* Cs2GaVF6 [R-3m]: r²SCAN+U atomic volume 18.2 Å^3/atom
* Ti2Ni-type Mg2Pd: r2SCAN shortest Mg–Pd distance 2.66 angstrom
* Sc2AuGa [Fm-3m]: r2SCAN plasma frequency ωp 4.46 eV, root-mean-square Fermi velocity 5.58 ×10⁵ m/s, product of electrical resistivity ρ and carrier mean free path λ 14.3 ×10⁻¹⁶ Ω m²
* Hf4Al3C6 [P63/mmc]: r2SCAN stiffness coefficient c11 465 GPa, stiffness coefficient c12 120 GPa, stiffness coefficient c13 95.9 GPa, stiffness coefficient c33 405 GPa, stiffness coefficient c44 189 GPa
* C18H16 [P21/c]: r²SCAN+rVV10 shifted to the HSE06 gap refractive index n for 589 nm light polarised almost normal to the a–b plane 1.79, index of refraction along b at a wavelength of 589 nm 1.80, refractive index at 589 nm for light polarized at 4° to a 1.95
* Ba2Mg3In [R-3m]: r2SCAN bandwidth of hyperbolic dispersion 0.00 eV, mean imaginary dielectric constant ε₂ due to interband transitions at wavelengths of 800 to 2500 nm 40
* NaCa2ReN4 [Pmn2_1]: r2SCAN calculated dE_g^dir/d ln V 0.04 eV, incompressibility K 50.8 GPa
* Sr2Pd3PtSb4 [P-4m2]: r2SCAN interband contribution to ε2 at 3 eV 6.6, interband contribution to ε2 at 5 eV 7.6